Relaxed structures from a DFT study of these cases:
- a Ge dangling bond (backed by two Ge and one O) with added O near the interface of GeO2 on Ge(001)
- a Ge dangling bond (backed by two Ge and one O) near the interface of GeO2 on Ge(001)

They can include metastable forms and reference structures, such as a clean host or a free molecule. Learned potentials proposed many of the starting structures, and made any amorphous part.

A periodic cell (Ge124H5O64, charge -1), relaxed in r2SCAN:
193
Lattice="11.3532 0 0 0 11.3532 0 0.4811 -0.3806 28.5721" pbc="T T T"
H 4.338 9.325 0.06
O 10.723 10.227 0.092
O 4.999 4.934 0.175
O 5.805 0.506 0.55
O 8.652 8.275 0.803
O 3.195 2.866 0.852
H 11.157 5.415 1.004
Ge 7.191 1.33 1.319
Ge 2.002 7.463 1.274
Ge 1.996 1.684 1.45
Ge 9.835 9.48 1.428
Ge 3.858 9.193 1.489
Ge 4.296 4.077 1.557
Ge 10.194 4.369 1.561
Ge 7.496 7.166 1.649
Ge 3.061 11.204 2.72
Ge 8.614 11.209 2.689
Ge 0.206 2.774 2.786
Ge 5.93 2.797 2.837
Ge 2.937 5.675 2.768
Ge 0.221 8.387 2.759
Ge 5.754 8.39 2.852
Ge 8.762 5.634 3.039
Ge 10.089 1.293 4.117
Ge 4.501 1.28 4.182
Ge 1.568 4.229 4.231
Ge 1.553 9.909 4.191
Ge 7.2 9.879 4.205
Ge 7.28 4.191 4.319
Ge 4.416 6.947 4.284
Ge 10.23 7.046 4.337
Ge 0.135 -0.064 5.623
Ge 8.732 2.73 5.626
Ge 3.045 2.758 5.566
Ge 2.999 8.463 5.612
Ge 8.693 8.485 5.614
Ge 5.872 -0.064 5.691
Ge 0.223 5.598 5.748
Ge 5.833 5.576 5.719
Ge 1.591 1.37 7.004
Ge 7.282 7.055 7.045
Ge 7.308 1.353 7.085
Ge 4.421 4.146 7.094
Ge 10.116 4.163 7.085
Ge 1.638 7.052 7.106
Ge 4.423 9.861 7.06
Ge 10.088 9.886 7.081
Ge 3.001 -0.048 8.441
Ge 8.704 -0.048 8.527
Ge 0.206 2.767 8.484
Ge 5.878 2.765 8.497
Ge 3.041 5.615 8.515
Ge 8.689 5.627 8.454
Ge 0.177 8.461 8.485
Ge 5.86 8.457 8.482
Ge 4.422 1.354 9.881
Ge 10.149 1.369 9.933
Ge 1.6 4.198 9.919
Ge 7.284 4.231 9.892
Ge 4.47 7.037 9.933
Ge 10.109 7.028 9.893
Ge 1.603 9.896 9.888
Ge 7.264 9.88 9.919
Ge 0.213 -0.062 11.346
Ge 5.816 -0.053 11.312
Ge 3.041 2.787 11.324
Ge 8.745 2.861 11.295
Ge 11.522 5.615 11.324
Ge 3.029 8.487 11.309
Ge 8.701 8.455 11.314
Ge 5.876 5.609 11.357
Ge 7.253 1.457 12.608
Ge 1.594 7.058 12.699
Ge 10.138 9.857 12.738
Ge 1.641 1.369 12.759
Ge 4.428 4.206 12.784
Ge 10.142 4.228 12.818
Ge 7.307 7.033 12.754
Ge 4.412 9.903 12.78
Ge 8.671 0.047 13.951
Ge 5.855 8.451 14.127
Ge 0.259 2.785 14.197
Ge 5.889 2.779 14.163
Ge 2.982 5.664 14.153
Ge 8.744 5.694 14.241
Ge 11.56 8.416 14.188
Ge 3.013 -0.023 14.256
Ge 7.313 9.968 15.351
Ge 10.115 1.307 15.467
Ge 7.28 4.245 15.581
Ge 4.351 7.133 15.565
Ge 4.55 1.324 15.651
Ge 1.636 4.248 15.658
Ge 1.553 9.887 15.654
Ge 10.188 7.048 15.757
Ge 9.125 9.075 16.668
Ge 8.947 2.947 16.808
Ge 10.95 10.813 16.833
Ge 3.401 3.094 16.919
Ge 5.659 5.553 16.879
Ge 5.959 -0.206 16.966
Ge 2.912 8.454 17.099
Ge 11.375 5.347 17.189
O 10.104 4.13 17.379
O 4.534 4.333 17.531
H 6.826 0.646 17.889
O 1.951 7.223 17.924
O 6.425 6.48 18.197
O 8.218 9.155 18.22
O 8.46 2.16 18.326
O 2.737 2.352 18.378
Ge 4.557 9.712 18.39
O 11.124 0.036 18.511
O 0.466 5.564 18.875
O 10.332 7.6 18.901
Ge 0.723 7.323 19.326
O 3.779 11.021 19.298
O 1.151 9.114 19.403
O 6.66 3.879 19.507
Ge 9.067 8.54 19.633
O 5.319 8.705 19.647
Ge 8.162 2.995 19.823
Ge 6.282 7.255 19.766
Ge 11.416 10.36 19.916
Ge 2.632 2.905 20.027
O 0.967 3.253 20.297
O 9.513 3.969 20.339
O 3.709 4.269 20.263
O 7.847 7.626 20.477
Ge 5.407 4.395 20.648
O 9.862 9.793 20.561
O 5.623 6.108 20.934
Ge 3.926 0.155 20.953
O 0.815 0.007 21.122
O 7.902 1.821 21.08
O 0.919 7.145 21.119
O 3.096 1.662 21.155
Ge 10.926 3.542 21.28
O 5.592 0.48 21.403
O 3.419 10.207 21.986
Ge 6.459 1.847 22.057
O 5.742 3.445 22.078
O 10.609 2.125 22.262
O 11.124 4.815 22.425
O 5.604 8.372 22.548
Ge 11.557 0.698 22.598
Ge 11.704 6.44 22.59
Ge 4.401 9.485 23.225
O 10.328 7.278 23.363
O 10.554 10.866 23.385
O 7.587 6.281 23.63
O 1.548 1.006 23.668
O 6.882 1.582 23.717
O 3.395 3.103 23.669
Ge 6.035 7.103 23.706
O 1.642 6.297 23.779
O 4.581 6.093 23.916
H 3.888 3.816 24.092
O 3.222 8.627 24.189
O 5.05 10.777 24.212
O 7.987 10.422 24.441
Ge 9.149 6.589 24.472
Ge 3.103 6.916 24.497
Ge 6.594 0.115 24.602
Ge 2.15 2.339 24.605
Ge 9.586 -0.251 24.822
O 0.863 3.485 24.875
O 9.855 5.131 25.141
O 6.007 8.171 25.112
H 9.516 1.188 25.289
O 8.732 7.631 25.836
Ge 11.144 4.288 25.97
O 2.884 1.666 26.052
O 10.147 10.034 26.087
O 3.013 6.597 26.224
O 6.511 0.647 26.274
Ge 7.115 7.986 26.43
O 1.605 10.417 26.361
O 0.51 7.866 26.749
O 10.375 2.972 26.848
Ge 2.683 0.252 27.041
Ge 11.551 9.57 26.968
O 0.701 5.193 27.175
O 6.469 6.571 27.22
Ge 1.661 6.673 27.361
O 6.894 9.408 27.429
O 4.2 10.794 27.401
Ge 5.952 10.908 27.505
O 8.093 4.287 27.726
Ge 9.361 3.19 28.266
O 1.83 0.715 28.498
Ge 6.981 5.441 28.452
O 8.637 1.604 28.558

A periodic cell (Ge124H5O64, net moment 1 μB), relaxed in r2SCAN:
193
Lattice="11.3532 0 0 0 11.3532 0 0.4811 -0.3806 28.5721" pbc="T T T"
H 4.311 9.325 0.046
O 10.699 10.21 0.068
O 4.983 4.901 0.163
O 5.788 0.507 0.541
O 3.173 2.846 0.849
O 8.633 8.257 0.792
H 11.143 5.41 0.991
Ge 1.994 7.444 1.249
Ge 7.18 1.322 1.3
Ge 1.974 1.665 1.441
Ge 9.819 9.461 1.402
Ge 4.278 4.054 1.545
Ge 10.177 4.36 1.534
Ge 3.841 9.179 1.475
Ge 7.475 7.144 1.626
Ge 0.209 8.368 2.736
Ge 3.044 11.187 2.711
Ge 8.601 11.194 2.67
Ge 0.183 2.765 2.769
Ge 5.916 2.779 2.828
Ge 2.922 5.662 2.754
Ge 5.739 8.376 2.833
Ge 8.744 5.617 3.021
Ge 10.071 1.28 4.098
Ge 4.484 1.265 4.166
Ge 1.549 4.217 4.21
Ge 1.533 9.892 4.173
Ge 7.184 9.866 4.182
Ge 7.263 4.178 4.303
Ge 4.401 6.935 4.266
Ge 10.212 7.032 4.313
Ge 3.026 2.746 5.552
Ge 8.715 2.715 5.613
Ge 2.98 8.448 5.598
Ge 8.675 8.472 5.597
Ge 0.117 11.276 5.607
Ge 0.206 5.587 5.732
Ge 5.817 5.565 5.705
Ge 5.856 11.273 5.677
Ge 1.571 1.357 6.987
Ge 7.266 7.043 7.028
Ge 4.406 9.847 7.041
Ge 7.289 1.339 7.067
Ge 4.403 4.135 7.076
Ge 10.1 4.151 7.064
Ge 1.619 7.039 7.089
Ge 10.069 9.875 7.06
Ge 2.985 -0.059 8.429
Ge 8.673 5.614 8.442
Ge 8.686 -0.061 8.516
Ge 0.186 2.753 8.474
Ge 5.859 2.753 8.485
Ge 3.022 5.601 8.505
Ge 5.843 8.444 8.471
Ge 0.159 8.452 8.473
Ge 4.404 1.343 9.866
Ge 10.124 1.358 9.919
Ge 1.582 4.184 9.904
Ge 7.263 4.22 9.874
Ge 4.449 7.027 9.918
Ge 10.091 7.017 9.875
Ge 1.585 9.887 9.87
Ge 7.245 9.869 9.904
Ge 0.196 -0.07 11.337
Ge 5.798 -0.062 11.309
Ge 3.022 2.774 11.32
Ge 8.715 2.847 11.295
Ge 11.506 5.606 11.316
Ge 8.682 8.441 11.306
Ge 3.01 8.479 11.304
Ge 5.857 5.599 11.35
Ge 7.222 1.447 12.612
Ge 1.626 1.354 12.75
Ge 1.578 7.048 12.686
Ge 7.284 7.026 12.741
Ge 10.124 9.844 12.717
Ge 4.412 4.195 12.773
Ge 10.12 4.219 12.799
Ge 4.393 9.896 12.771
Ge 8.657 0.033 13.946
Ge 5.835 8.44 14.131
Ge 0.244 2.784 14.192
Ge 5.851 2.767 14.188
Ge 2.972 5.66 14.154
Ge 8.72 5.681 14.237
Ge 11.543 8.404 14.182
Ge 2.994 -0.034 14.265
Ge 7.289 9.964 15.34
Ge 10.11 1.294 15.444
Ge 7.256 4.239 15.576
Ge 1.614 4.253 15.642
Ge 4.33 7.131 15.57
Ge 1.541 9.866 15.645
Ge 4.507 1.312 15.683
Ge 10.155 7.049 15.736
Ge 9.105 9.081 16.668
Ge 8.928 2.924 16.795
Ge 10.944 10.809 16.828
Ge 5.645 5.55 16.904
Ge 5.946 -0.217 16.972
Ge 3.341 3.097 16.966
Ge 2.894 8.447 17.128
Ge 11.348 5.356 17.184
O 10.089 4.123 17.312
O 4.535 4.301 17.512
H 6.816 0.641 17.884
O 1.931 7.208 17.931
O 6.385 6.486 18.223
O 8.204 9.178 18.218
O 8.462 2.121 18.303
O 2.578 2.477 18.436
Ge 4.554 9.708 18.408
O 11.152 0.03 18.494
O 0.415 5.567 18.869
O 10.337 7.658 18.854
Ge 0.702 7.324 19.337
O 3.803 11.057 19.278
O 1.175 9.11 19.422
O 6.783 3.913 19.532
Ge 9.076 8.576 19.625
O 5.316 8.711 19.668
Ge 8.247 2.959 19.819
Ge 6.297 7.272 19.797
Ge 11.444 10.37 19.916
Ge 2.693 2.986 20.106
O 9.67 3.868 20.22
O 3.865 4.275 20.219
O 7.874 7.652 20.474
O 9.88 9.82 20.551
O 1.192 3.591 20.678
Ge 5.532 4.403 20.683
Ge 3.966 0.177 20.942
O 5.712 6.116 20.991
O 0.826 0.061 21.093
O 7.979 1.81 21.095
O 0.848 7.143 21.126
O 3.132 1.677 21.161
O 5.642 0.496 21.356
Ge 10.962 3.593 21.365
O 3.448 10.217 21.949
Ge 6.524 1.829 22.058
O 5.827 3.434 22.103
O 10.658 2.149 22.299
O 10.856 4.927 22.46
O 5.622 8.376 22.536
Ge 11.587 0.703 22.603
Ge 11.652 6.466 22.622
Ge 4.403 9.478 23.2
O 10.571 10.864 23.357
O 10.358 7.362 23.467
O 7.608 6.301 23.637
O 1.588 0.989 23.663
O 6.928 1.54 23.715
O 3.422 3.101 23.694
O 1.652 6.245 23.73
Ge 6.045 7.104 23.694
O 4.592 6.089 23.888
H 3.914 3.805 24.133
O 3.202 8.609 24.127
O 5.051 10.772 24.186
O 7.998 10.38 24.418
Ge 9.154 6.612 24.511
Ge 3.101 6.899 24.453
Ge 6.608 0.074 24.591
Ge 2.156 2.338 24.603
Ge 9.594 -0.28 24.794
O 0.839 3.467 24.825
O 5.993 8.169 25.105
O 9.854 5.152 25.183
H 9.514 1.156 25.271
O 8.705 7.616 25.891
Ge 11.151 4.274 25.953
O 10.156 9.996 26.048
O 2.848 1.674 26.074
O 3.014 6.598 26.185
O 6.522 0.612 26.26
Ge 7.077 7.97 26.44
O 1.607 10.386 26.353
O 0.498 7.832 26.749
O 10.377 2.958 26.831
Ge 11.548 9.541 26.948
Ge 2.664 0.24 27.035
O 0.743 5.15 27.155
O 6.414 6.554 27.218
Ge 1.671 6.648 27.33
O 6.857 9.385 27.449
O 4.187 10.794 27.393
Ge 5.937 10.897 27.497
O 8.073 4.27 27.701
Ge 9.348 3.18 28.236
Ge 6.957 5.418 28.428
O 1.808 0.681 28.499
O 8.63 1.594 28.544

A periodic cell (Ge124H5O64, charge -1), relaxed in r2SCAN:
193
Lattice="11.3532 0 0 0 11.3532 0 0.4811 -0.3806 28.5721" pbc="T T T"
H 4.32 9.326 0.051
O 10.668 10.276 0.076
O 5.02 4.886 0.171
O 5.775 0.545 0.518
O 3.187 2.883 0.841
O 8.649 8.294 0.799
H 11.127 5.438 0.971
Ge 7.16 1.343 1.32
Ge 2.002 7.469 1.313
Ge 1.993 1.697 1.431
Ge 9.824 9.503 1.428
Ge 3.858 9.208 1.486
Ge 4.293 4.076 1.564
Ge 10.186 4.395 1.57
Ge 7.498 7.186 1.654
Ge 3.068 11.228 2.706
Ge 8.61 11.236 2.683
Ge 0.216 2.802 2.772
Ge 5.927 2.813 2.849
Ge 2.958 5.69 2.779
Ge 0.22 8.422 2.76
Ge 5.763 8.421 2.845
Ge 8.77 5.67 3.047
Ge 10.099 1.326 4.101
Ge 4.503 1.3 4.182
Ge 1.581 4.25 4.225
Ge 1.563 9.945 4.179
Ge 7.209 9.907 4.203
Ge 7.291 4.22 4.313
Ge 4.437 6.975 4.279
Ge 10.241 7.082 4.336
Ge 0.155 -0.02 5.609
Ge 3.064 2.792 5.56
Ge 8.759 2.772 5.611
Ge 3.022 8.505 5.589
Ge 8.714 8.527 5.609
Ge 5.89 -0.029 5.685
Ge 0.249 5.639 5.733
Ge 5.86 5.615 5.713
Ge 1.616 1.41 6.995
Ge 7.313 7.095 7.036
Ge 4.443 9.895 7.046
Ge 7.337 1.397 7.06
Ge 4.448 4.186 7.079
Ge 10.148 4.209 7.068
Ge 1.668 7.1 7.079
Ge 10.117 9.932 7.066
Ge 3.036 -0.003 8.426
Ge 8.734 5.678 8.441
Ge 8.742 0.01 8.501
Ge 0.246 2.823 8.466
Ge 5.922 2.816 8.472
Ge 3.076 5.674 8.485
Ge 0.222 8.515 8.46
Ge 5.894 8.505 8.462
Ge 4.476 1.4 9.848
Ge 10.187 1.43 9.905
Ge 1.648 4.264 9.889
Ge 7.334 4.277 9.869
Ge 4.511 7.083 9.907
Ge 10.163 7.088 9.869
Ge 1.64 9.948 9.875
Ge 7.302 9.942 9.883
Ge 0.252 0.013 11.318
Ge 5.88 0.015 11.291
Ge 3.118 2.863 11.267
Ge 8.795 2.914 11.282
Ge 0.221 5.675 11.302
Ge 5.931 5.662 11.322
Ge 3.087 8.545 11.281
Ge 8.757 8.537 11.263
Ge 7.314 1.517 12.616
Ge 1.701 1.474 12.679
Ge 1.659 7.115 12.664
Ge 7.37 7.109 12.68
Ge 4.476 9.972 12.744
Ge 10.159 9.951 12.708
Ge 4.521 4.24 12.758
Ge 10.185 4.293 12.796
Ge 8.72 0.137 14.002
Ge 3.074 5.697 14.082
Ge 0.249 8.51 14.091
Ge 5.965 8.536 14.068
Ge 3.089 0.111 14.158
Ge 5.99 2.842 14.201
Ge 0.331 2.852 14.152
Ge 8.768 5.776 14.186
Ge 4.508 7.14 15.439
Ge 7.364 10.025 15.405
Ge 10.203 1.427 15.49
Ge 1.614 10.026 15.468
Ge 1.73 4.303 15.587
Ge 7.406 4.327 15.621
Ge 10.269 7.109 15.631
Ge 4.622 1.354 15.655
Ge 9.233 9.084 16.621
Ge 2.833 8.367 16.717
Ge 9.221 3.196 16.844
O 1.482 7.272 16.823
Ge 11.04 10.86 16.77
Ge 3.442 3.13 16.88
Ge 5.72 5.592 16.896
Ge 5.848 11.04 17.027
Ge 0.353 5.69 17.065
O 10.394 4.362 17.397
O 4.542 4.398 17.508
H 6.641 0.48 18.075
O 8.363 8.899 18.172
O 8.63 2.295 18.272
O 2.724 2.377 18.321
O 6.369 6.504 18.289
Ge 4.254 9.559 18.342
O 11.312 -0.024 18.482
O 0.797 5.814 18.821
O 0.806 8.784 19.304
O 3.472 10.872 19.257
O 6.67 3.855 19.484
O 4.856 8.522 19.664
Ge 8.177 2.976 19.799
O 9.933 7.065 19.803
Ge 11.685 7.152 19.806
Ge 6.041 7.259 19.841
Ge 8.886 8.458 19.772
Ge 11.344 10.252 19.853
Ge 2.583 2.883 19.98
O 3.708 4.198 20.248
O 0.946 3.377 20.255
O 9.473 3.94 20.468
O 9.745 9.824 20.46
Ge 5.404 4.313 20.632
O 7.443 7.989 20.594
Ge 3.768 0.068 20.88
O 7.843 1.683 20.92
O 5.595 6.011 21.006
O 0.826 -0.269 21.128
O 2.925 1.577 21.087
O 5.465 0.409 21.204
Ge 10.928 3.465 21.312
O 0.963 7.047 21.442
Ge 6.411 1.692 21.917
O 5.721 3.3 22.023
O 3.334 10.144 21.978
O 10.644 1.953 22.137
O 11.126 4.67 22.541
Ge 11.563 0.53 22.557
O 5.494 8.258 22.568
Ge 11.661 6.285 22.861
Ge 4.305 9.403 23.207
O 10.505 10.751 23.345
O 10.267 7.175 23.497
O 1.529 0.878 23.641
O 6.885 1.389 23.558
O 3.286 3.055 23.595
O 7.526 6.208 23.715
Ge 5.974 7.039 23.759
H 3.803 3.744 24.031
O 4.531 6.024 24.019
O 1.576 6.147 24.066
O 3.116 8.547 24.166
O 5 10.697 24.158
O 7.957 10.297 24.447
Ge 6.562 -0.002 24.544
Ge 2.1 2.24 24.565
Ge 9.071 6.497 24.593
Ge 3.076 6.865 24.622
Ge 9.559 10.993 24.797
O 0.763 3.312 24.881
O 5.966 8.152 25.131
O 9.843 5.053 25.212
H 9.491 1.081 25.26
O 8.667 7.547 25.942
O 2.883 1.59 25.992
Ge 11.158 4.211 26.01
O 10.149 9.915 26.035
O 6.476 0.605 26.191
O 3.06 6.679 26.364
O 1.59 10.358 26.373
Ge 7.046 7.971 26.476
O 0.471 7.802 26.848
O 10.383 2.927 26.918
Ge 2.664 0.213 27.029
Ge 11.532 9.52 26.982
O 0.793 5.114 27.15
O 6.372 6.583 27.283
Ge 1.659 6.636 27.443
O 6.876 9.42 27.437
O 4.188 10.77 27.381
Ge 5.935 10.921 27.481
O 8.113 4.339 27.712
Ge 9.335 3.207 28.296
O 1.828 0.723 28.478
Ge 6.97 5.445 28.473
O 8.581 1.634 28.553

A periodic cell (Ge124H5O64, net moment 1 μB), relaxed in r2SCAN:
193
Lattice="11.3532 0 0 0 11.3532 0 0.4811 -0.3806 28.5721" pbc="T T T"
O 5.002 4.874 0.147
H 4.334 9.285 0.054
O 10.622 10.265 0.056
O 5.758 0.515 0.561
O 3.182 2.845 0.828
O 8.633 8.26 0.792
H 11.123 5.399 0.956
Ge 7.162 1.322 1.321
Ge 1.999 7.449 1.292
Ge 1.987 1.665 1.43
Ge 9.807 9.474 1.412
Ge 4.284 4.048 1.538
Ge 3.856 9.178 1.485
Ge 10.177 4.36 1.556
Ge 7.484 7.15 1.645
Ge 0.211 8.392 2.738
Ge 3.062 11.196 2.703
Ge 8.602 11.203 2.676
Ge 0.205 2.766 2.764
Ge 5.92 2.793 2.837
Ge 2.944 5.657 2.754
Ge 5.753 8.381 2.845
Ge 8.76 5.633 3.034
Ge 10.089 1.287 4.094
Ge 4.499 1.271 4.17
Ge 1.572 4.218 4.208
Ge 1.552 9.906 4.17
Ge 7.2 9.873 4.193
Ge 7.283 4.186 4.307
Ge 4.42 6.93 4.265
Ge 10.233 7.049 4.318
Ge 3.051 2.755 5.545
Ge 0.141 -0.063 5.599
Ge 8.744 2.727 5.602
Ge 3.004 8.454 5.577
Ge 8.703 8.487 5.595
Ge 5.879 -0.067 5.673
Ge 0.237 5.6 5.717
Ge 5.844 5.574 5.703
Ge 1.603 1.368 6.977
Ge 7.299 7.054 7.02
Ge 4.435 9.843 7.021
Ge 7.323 1.352 7.057
Ge 4.434 4.141 7.069
Ge 10.138 4.165 7.05
Ge 1.649 7.054 7.075
Ge 10.101 9.888 7.058
Ge 3.02 -0.063 8.389
Ge 8.718 5.63 8.416
Ge 8.723 -0.041 8.5
Ge 0.228 2.773 8.453
Ge 5.901 2.766 8.466
Ge 3.061 5.624 8.476
Ge 0.195 8.466 8.456
Ge 5.885 8.463 8.45
Ge 4.455 1.321 9.818
Ge 7.324 4.231 9.849
Ge 1.627 9.903 9.849
Ge 10.172 1.379 9.898
Ge 1.632 4.207 9.877
Ge 4.499 7.039 9.89
Ge 10.125 7.036 9.861
Ge 7.287 9.888 9.893
Ge 3.083 2.756 11.231
Ge 0.242 -0.046 11.303
Ge 5.852 -0.041 11.293
Ge 8.771 2.862 11.269
Ge 0.193 5.624 11.278
Ge 5.926 5.618 11.298
Ge 3.073 8.506 11.256
Ge 8.729 8.475 11.288
Ge 7.301 1.456 12.608
Ge 1.642 7.07 12.618
Ge 1.674 1.395 12.696
Ge 4.528 4.122 12.656
Ge 7.317 7.063 12.72
Ge 10.171 9.89 12.707
Ge 10.169 4.24 12.776
Ge 4.432 9.925 12.752
Ge 3.054 5.566 13.915
Ge 8.723 0.076 13.98
Ge 0.296 2.796 14.147
Ge 0.28 8.458 14.108
Ge 5.883 8.495 14.115
Ge 3.049 0.028 14.205
Ge 5.972 2.793 14.177
Ge 8.759 5.71 14.185
Ge 4.521 6.841 15.343
Ge 7.351 9.988 15.374
Ge 10.166 1.381 15.507
Ge 1.744 4.261 15.514
Ge 4.591 1.34 15.636
Ge 7.42 4.243 15.628
Ge 10.227 7.107 15.61
Ge 1.542 9.978 15.578
O 3.196 7.248 16.47
Ge 9.178 9.062 16.65
Ge 10.96 10.846 16.806
Ge 3.414 3.099 16.886
Ge 9.152 3.086 16.9
Ge 5.747 5.465 16.909
Ge 6.016 -0.15 16.985
Ge 11.516 5.479 16.95
Ge 2.606 8.678 17.325
O 4.584 4.275 17.546
O 10.337 4.266 17.507
H 6.907 0.712 17.884
O 6.249 6.58 18.201
O 8.304 8.884 18.199
O 2.569 2.427 18.293
O 8.58 2.311 18.392
O 1.008 6.097 18.421
Ge 4.494 9.823 18.358
O 11.204 -0.053 18.531
O 3.687 -0.225 19.255
O 0.786 8.788 19.311
O 9.976 6.963 19.54
O 6.686 4.007 19.556
Ge 0.355 7.112 19.682
Ge 8.897 8.33 19.742
O 5.129 8.779 19.653
Ge 6.035 7.303 19.789
Ge 8.159 3.085 19.894
Ge 11.279 10.219 19.901
Ge 2.509 2.934 19.958
O 0.94 3.639 20.224
O 3.708 4.163 20.221
O 9.495 4.043 20.477
O 9.73 9.66 20.519
O 7.537 7.714 20.594
Ge 5.362 4.419 20.662
Ge 3.775 0.226 20.928
O 5.369 6.142 20.919
O 2.713 1.609 21.078
O 7.828 1.87 21.094
O 0.804 10.995 21.168
O 5.412 0.699 21.317
Ge 10.94 3.52 21.313
O 0.943 6.877 21.307
O 3.4 10.208 21.925
O 10.702 1.944 21.998
Ge 6.386 1.92 22.08
O 5.733 3.545 22.129
Ge 11.571 0.537 22.554
O 11.114 4.64 22.622
O 5.565 8.352 22.573
Ge 11.669 6.269 22.826
Ge 4.346 9.478 23.189
O 10.444 10.827 23.33
O 10.292 7.19 23.449
O 3.326 2.986 23.608
O 1.518 0.866 23.659
O 6.819 1.572 23.717
O 7.551 6.268 23.701
Ge 6.01 7.119 23.767
H 3.834 3.69 24.029
O 4.565 6.102 23.991
O 1.625 6.198 23.98
O 3.14 8.61 24.113
O 4.996 10.786 24.15
O 7.933 10.413 24.441
Ge 6.536 0.098 24.601
Ge 2.111 2.22 24.589
Ge 9.101 6.532 24.579
Ge 3.101 6.93 24.582
Ge 9.548 -0.297 24.815
O 0.795 3.321 24.883
O 9.874 5.093 25.211
O 5.992 8.212 25.151
H 9.526 1.131 25.321
O 8.692 7.578 25.929
O 2.88 1.558 26.014
Ge 11.17 4.216 26.005
O 10.146 9.921 25.994
O 6.447 0.626 26.269
O 3.05 6.737 26.32
O 1.585 10.325 26.372
Ge 7.074 7.981 26.489
O 11.79 7.787 26.838
O 10.38 2.93 26.898
Ge 2.658 0.172 27.041
Ge 11.507 9.508 26.967
O 0.827 5.108 27.133
O 6.398 6.57 27.253
Ge 1.662 6.649 27.414
O 4.178 10.722 27.396
O 6.902 9.417 27.471
Ge 5.922 10.894 27.523
O 8.102 4.311 27.699
Ge 9.325 3.18 28.279
O 1.815 0.677 28.486
O 8.572 1.605 28.539
Ge 6.961 5.421 28.452
